Simulation summary

r²SCAN run on AlOsO4 in P2/c finished: E_form = -1.97 eV per atom
r²SCAN run on Ni2MnS3 in P63/mcm finished: theoretical smallest direct band-gap energy E_g,dir = 1.02 eV
r²SCAN+U run on NaNiAsO4 in R-3 finished: max. atomic moment = 1.71 μ_B, magnetic polarization J = 0.00 T, energy advantage of parallel spin alignment over the best alternative arrangement = -3 meV per magnetic atom
PBEsol+U+V (U and V by linear response) run on KNiCoF6 in P2/m, element: Co finished: E_g (PBEsol+U+V) = 3.16 eV
r²SCAN run on Mn2Ni6H in P4/mmm finished: E_form = -0.18 eV per atom
GGA-PBE run on TlSbBr4 in P2/c finished: E_form = -0.71 eV per atom
r²SCAN+rVV10 run on SrTc2As2 in I4/mmm (remark: the magnetic order is undecided) finished: magnetic moment = 0.35 μB per atom
r²SCAN run on Rh6Sn4B in P-6m2 finished: magnetic moment = 0.00 μB per atom